First-principles data

At the r²SCAN+rVV10 level, Ca3SnSe4 (P4/mmm) shows a K/μ of 1.62, a longitudinal sound velocity v_L of 4.74 km/s, a shear wave velocity of 2.76 km/s, an average acoustic velocity of 3.06 km/s, a Θ_D of 307 K and a minimum phonon thermal conductivity of 0.65 W/m-K.
At the r²SCAN level, Nb5Au2 (I4/mmm, No. 139) (remark: metallic, and in good metals electrons carry most of the heat) shows a K/μ of 5.14, a longitudinal sound velocity v_L of 4.48 km/s, a shear wave velocity of 1.76 km/s, an average acoustic velocity of 2.00 km/s, a Θ_D of 227 K and a minimum phonon thermal conductivity of 0.65 W/m-K.
At the r²SCAN level, LaCu4In (F-43m, No. 216) shows a K/μ of 2.50, a longitudinal sound velocity v_L of 4.27 km/s, a shear wave velocity of 2.18 km/s, an average acoustic velocity of 2.44 km/s, a Θ_D of 285 K and a minimum phonon thermal conductivity of 0.74 W/m-K.
According to r²SCAN+rVV10, CH4FMgNa3O7P2 (P21/m) has a K/μ of 2.14, a longitudinal sound velocity v_L of 5.96 km/s, a shear wave velocity of 3.19 km/s, an average acoustic velocity of 3.57 km/s, a Θ_D of 486 K and a minimum phonon thermal conductivity of 1.4 W/m-K.
According to r²SCAN, hcp Pr (P63/mmc, No. 194) (remark: metallic, and in good metals electrons carry most of the heat) has a K/μ of 1.72, a longitudinal sound velocity v_L of 2.52 km/s, a shear wave velocity of 1.44 km/s, an average acoustic velocity of 1.60 km/s, a Θ_D of 143 K and a minimum phonon thermal conductivity of 0.27 W/m-K. As measured, Pr (hexagonal, P63/mmc) has a longitudinal speed of sound of 2660 m/s (293 K). As measured, Pr (α, P63/mmc) has a Debye temperature of 153 K (0 K, from elastic constants).
According to r²SCAN+U+rVV10, jokokuite (MnSO4·5H2O) has a K/μ of 2.45, a longitudinal sound velocity v_L of 5.17 km/s, a shear wave velocity of 2.66 km/s, an average acoustic velocity of 2.98 km/s, a Θ_D of 431 K and a minimum phonon thermal conductivity of 1.4 W/m-K.
At the r²SCAN level, V3Ga2N (P4132, No. 213) (remark: metallic, and in good metals electrons carry most of the heat) shows a K/μ of 1.75, a longitudinal sound velocity v_L of 7.24 km/s, a shear wave velocity of 4.12 km/s, an average acoustic velocity of 4.58 km/s, a Θ_D of 600 K and a minimum phonon thermal conductivity of 1.7 W/m-K.
At the r²SCAN level, ThV2Al20 (Fd-3m, No. 227) (remark: metallic, and in good metals electrons carry most of the heat) shows a K/μ of 1.44, a longitudinal sound velocity v_L of 7.21 km/s, a shear wave velocity of 4.33 km/s, an average acoustic velocity of 4.79 km/s, a Θ_D of 561 K and a minimum phonon thermal conductivity of 1.4 W/m-K.